At the r²SCAN+rVV10 level, the reaction N (adatom) + As (top layer) → N (top layer) + As (adatom) (incorporation of an adatom) on clean (110)-oriented GaAs surface (1.35 nm² cell) (remark: includes a rearrangement of the surface) shows an average N–host bond length for N in the top layer of 1.88 Å.
At the r²SCAN+rVV10 level, a neutral N atom on Si's site in hydrogen-terminated Si(001)-2×1 surface, in-plane strain +1.5% (positive = tensile) (2.44 nm² cell) shows a ⟨d(N–host)⟩, layer 9 of 1.85 Å and a mean host–N bond length for substitutional N in the top atomic layer, minus that site's H of 1.82 Å.